DFT results

| compound | space group | theory | remark | result |
|---|---|---|---|---|
| ordered BeZnSe<sub>0.5</sub>S<sub>1.5</sub> | Cm, No. 8 | PET-MAD-S 1.6+D3(BJ) (machine-learned potential) | - | shear modulus (Hill average) 47.31 GPa; Young's modulus (Hill average) 119.2 GPa; highest zone-centre vibration of the computed cell 587.5 cm⁻¹; energy of mixing from BeZnSe2 and BeZnS2 in the Cm structure 4.899 meV/atom; Poisson's ratio (Hill average) 0.260; longitudinal speed of sound in a polycrystal 6.126 km/s |
| Sc<sub>6</sub>PdAuIn<sub>4</sub> | I4/mmm, No. 139 | PET-MAD-S 1.6 (machine-learned potential) | - | shear modulus (Hill average) 32.83 GPa; Young's modulus (Hill average) 84.75 GPa; elastic constant C11 111.2 GPa; elastic constant C12 28.98 GPa; elastic constant C13 59.14 GPa; elastic constant C33 92.61 GPa |
| In<sub>2</sub>SSe<sub>2</sub> | I4<sub>1</sub>md, No. 109 | PET-OMat-S (machine-learned potential) | - | shear modulus (Hill average) 13.07 GPa; Young's modulus (Hill average) 31.89 GPa; elastic constant C11 45.62 GPa; elastic constant C12 6.21 GPa; elastic constant C13 9.16 GPa; elastic constant C33 31.99 GPa |
| SbGaF<sub>6</sub> | R-3, No. 148 | DFT-PBEsol | - | shear modulus (Hill average) 19.79 GPa; Young's modulus (Hill average) 40.50 GPa; elastic constant C11 35.94 GPa; elastic constant C12 -13.49 GPa; elastic constant C13 14.16 GPa |
| CdTl4Sb4Te | R3m | DFT-PBEsol | - | shear modulus (Hill average) 14.13 GPa; Young's modulus (Hill average) 37.54 GPa; elastic constant C11 59.03 GPa; elastic constant C12 28.20 GPa; elastic constant C13 23.06 GPa; elastic constant C33 61.02 GPa |
| SrPbMgO<sub>2</sub>ICl | Cm, No. 8 | MACE-MPA-0 (machine-learned potential) | - | shear modulus (Hill average) 14.41 GPa; Young's modulus (Hill average) 36.80 GPa; Poisson's ratio (Hill average) 0.276; longitudinal speed of sound in a polycrystal 3.072 km/s; transverse speed of sound in a polycrystal 1.708 km/s; elastic Debye temperature 194.6 K |
| SnSiGe<sub>3</sub>O<sub>9</sub> | C2, No. 5 | HISS | doubtful: the cell is unstable against strain in DFT | shear modulus (Hill average) 32.28 GPa; Young's modulus (Hill average) 88.72 GPa; Poisson's ratio (Hill average) 0.374; longitudinal speed of sound in a polycrystal 5.697 km/s; transverse speed of sound in a polycrystal 2.553 km/s; elastic Debye temperature 372.6 K |
| ZrPd6Sb | P4/mmm | PET-OMAD-S (machine-learned potential) | - | shear modulus (Hill average) 66.31 GPa; Young's modulus (Hill average) 174.8 GPa; elastic constant C11 262.6 GPa; elastic constant C12 94.91 GPa; elastic constant C13 122.5 GPa; elastic constant C33 239.2 GPa |
| Cs<sub>8</sub>AsPI<sub>2</sub> | C2/m, No. 12 | PET-OMat-S (machine-learned potential) | - | shear modulus (Hill average) 2.25 GPa; Young's modulus (Hill average) 6.02 GPa; highest zone-centre vibration of the computed cell 160.9 cm⁻¹; energy of mixing from Cs4AsI and Cs4PI in the R-3m structure 0.258 meV/atom; Poisson's ratio (Hill average) 0.335; longitudinal speed of sound in a polycrystal 1.669 km/s |
| NbW<sub>2</sub>VC<sub>4</sub> | Cmm2, No. 35 | PET-OMat-S (machine-learned potential) | - | shear modulus (Hill average) 190.6 GPa; Young's modulus (Hill average) 477.5 GPa; Poisson's ratio (Hill average) 0.252; longitudinal speed of sound in a polycrystal 7.228 km/s; transverse speed of sound in a polycrystal 4.160 km/s; elastic Debye temperature 627.2 K |
| Ag2CaSrCl6 | R3 | DFT-PBEsol | - | shear modulus (Hill average) 7.06 GPa; Young's modulus (Hill average) 19.95 GPa; elastic constant C11 46.96 GPa; elastic constant C12 33.42 GPa; elastic constant C13 33.80 GPa |
| Al<sub>4</sub>As<sub>3</sub>Bi | Amm2, No. 38 | PET-OMAD-S (machine-learned potential) | - | shear modulus (Hill average) 29.45 GPa; Young's modulus (Hill average) 75.67 GPa; Poisson's ratio (Hill average) 0.285; longitudinal speed of sound in a polycrystal 4.657 km/s; transverse speed of sound in a polycrystal 2.555 km/s; elastic Debye temperature 290.3 K |